DFT results

Crystal & Method & Remark & Adsorption energy ΔE_ads (exothermic negative) [eV] & E_f [reference phases: Al(s), HCl(g), H2(g)] [eV] \\
\hline
AlCl3 adsorbed on the Mo(321) surface & optB88-vdW//rev-vdW-DF2 & the same calculation in rev-vdW-DF2 missed its lab check; some starts fell apart, so it may be short-lived & -3.44 & -6.72 \\